Computed values

- Cd2SnSiSb4 (I-42m): DFT-PBEsol formation energy 0.1 eV per atom
- SbTe₂ (C2/m, #12), constrained to the AsTe₂ lattice: DFT (r2SCAN) lowest optical phonon at the zone centre (negative if imaginary) 34.85 cm⁻¹
- GaOSc₂Y (P4/mmm, #123): DFT-PBEsol volume 17 Å³ per atom
- MgNaO₂Rb (C2/c, #15), under an applied pressure of 15 GPa: DFT (r2SCAN) volume 13 Å³ per atom
- scheelite LuNbO₄: MACE-MPA-0+D3(BJ) (machine-learned potential) formation energy -3.3 eV per atom
- PtS₂Se₂Sn (C2/m, #12): PET-MAD-S 1.6+D3(BJ) (machine-learned potential) volume 23 Å³ per atom
- SZn (P3m1, #156): hybrid DFT (HSE06) theoretical band gap 3.3 eV [measured: SZn (cubic, F-43m): band gap = 3.68 eV (298 K)]
- Au2Cu2SnSb (I4mm): DFT (r2SCAN) lattice constant a 4.211 Å, lattice constant c 12.48 Å, density 11.42 g/cm³, mean distance to the nearest neighbour 2.688 Å, shortest distance from Sb to its first shell of neighbours 2.787 Å, longest distance from Sb to its first shell of neighbours 2.985 Å
- MgHfIrAl (F-43m): DFT (r2SCAN) volume 16 Å³ per atom
- S₆Sn₂Ti (P3̄1m, #162): r²SCAN+D3(BJ) lowest optical phonon at the zone centre (negative if imaginary) -71.80 cm⁻¹
- CIrLaSi (P4/nmm, #129): hybrid DFT (HSE06) lowest optical phonon at the zone centre (negative if imaginary) 82.43 cm⁻¹
- InMg₅Si (P4/mmm, #123): r²SCAN+D3(BJ) volume 22 Å³ per atom